Compound & Space group & Functional & ω_ln [meV] & Intrinsic London penetration depth [nm] & ξ_0 (clean limit) [nm] & Superconducting gap anisotropy on the Fermi surface [%] & Twice the first moment of the Eliashberg function α²F(ω) [meV²] \\
\hline
LaNiSi (lanthanum nickel silicide) & I4_1md, No. 109 & PBEsol & 13.8 & 96 & 65 & 31 & 228 \\